First-principles data

| Crystal | Symmetry | System | Theory | Remark | Isotropic ¹¹⁵In hyperfine coupling a [MHz] | Axial ¹¹⁵In hyperfine coupling b (A∥ = a + 2b) [MHz] |
|---|---|---|---|---|---|---|
| bixbyite In2O3 | Ia-3 | Ge on In's site next to Zn on In's site, charge +1, spin 1/2, on the In site with 6 O at a mean 2.18 Å and the In site with 6 O at a mean 2.19 Å, about C1 symmetry, nucleus: In with 6 O at 2.11 to 2.43 Å, 2.43 Å from the atom with the most spin | DD-PBE0 on HSE06 geometries | a lower, rearranged state exists; the isotropic part lacks core polarization | -206 | 2.42 |